| Crystal | Space group | System | Method | Remark | Net moment [μB/atom] |
|---|---|---|---|---|---|
| monoclinic CuP2VS6 | P2/c, #13 | - | PBEsol+SOC | not the ground state | 0.20 |
| monoclinic MnTiVTe4 | Cm, #8 | - | r2SCAN meta-GGA | not the ground state | 0.81 |
| orthorhombic TaNb5Co4Ni2 | Imm2, #44 | - | TM | - | 0.27 |
| tetragonal Sr3TiFe2O9 | P4/mmm, #123 | - | TASK | - | 0.53 |
| H4MnO2Cl2 | C2/m | - | LDA+U | not the ground state | 0.56 |
| Fe2Si | P-3m1 | +0.8% uniaxial strain along [0001] | OFR2 | - | 0.67 |
| orthorhombic Fe4O5 | Cmcm, #63 | - | rev-vdW-DF2 | not the ground state | 1.68 |
| Mn2FePt2CoAl2 | P-4m2 | - | AM05 | - | 1.13 |